Formula & Symmetry & Theory & Bulk modulus [GPa] & expt. \\
\hline
cesium rhodium oxide CsRh$_3$O$_6$ & P$\bar{4}$, #81 & r²SCAN & 95 & - \\
chalcopyrite GaAlAs$_2$ & - & r²SCAN & 74 & - \\
strontium calcium oxide SrCa$_2$O$_3$ & P$\bar{3}$m1, #164 & r²SCAN & 108 & - \\
In2 Ni4 O12 Rh1 Ru1 & R3, #146 & r²SCAN & 184 & - \\
Bi2Pt3Te4 & P-3m1 & r2SCAN+D4 & 57 & - \\
C9 Eu1 F1 Hf17 N35 & P3m1, #156 & r²SCAN & 160 & - \\
Ag1 Cs2 S3 Te1 V1 & Cc, #9 & r²SCAN & 14 & - \\
Co1 Fe5 Hf1 Sc1 Zr1 & P$\bar{3}$m1, #164 & r²SCAN & 138 & - \\
SnS & I-4 & r2SCAN+rVV10 & 19 & SnS (alpha): bulk modulus 36.6 GPa \\
strontium tantalum oxide Sr$_7$Ta$_2$O$_{12}$ & R32, #155 & r²SCAN & 95 & - \\
sodium bismuth sulfide & Fd$\bar{3}$m, #227 & r²SCAN & 47 & - \\
antiperovskite Ca3AuN & - & r²SCAN & 60 & - \\
NaBaZnAlSe4 & P4/nbm & r2SCAN+rVV10 & 43 & - \\
lanthanum ruthenium germanide La$_2$Ru$_3$Ge$_5$ & Ibam, #72 & r²SCAN & 138 & - \\
Bi1 F6 In1 O1 Zn1 & P2$_1$/c, #14 & r2SCAN+rVV10 & 95 & - \\
Mg12Zn3RhTe16 & I-43m & r2SCAN+rVV10 & 42 & - \\
Ga2 Li6 S12 W1 Zn3 & P222, #16 & r²SCAN & 40 & - \\
barium calcium copper oxide Ba$_2$Ca$_2$Cu$_3$O$_8$ & I4/mmm, #139 & r²SCAN & 115 & - \\
stannite Ag$_2$CdGeSe$_4$ & I$\bar{4}$2m, #121 & r²SCAN & 53 & - \\
B1 Co16 P8 Si7 & P1, #1 & r²SCAN & 214 & - \\
B1 C26 Sm1 Ta26 & P$\bar{3}$m1, #164 & r²SCAN & 325 & - \\
gallium aluminum fluoride Ga$_2$AlF$_7$ & Cmcm, #63 & r2SCAN+rVV10 & 67 & - \\
bismuth titanate & Cc, #9 & r²SCAN & 83 & - \\
Ag1 As3 Ba1 K1 Mg2 & P6$_3$mc, #186 & PBEsol & 38 & - \\